Calculated properties

When Fe4Ir(231) surface [I4/m, no. 87] is calculated with r²SCAN, the γ_surf is 2.7 J/m².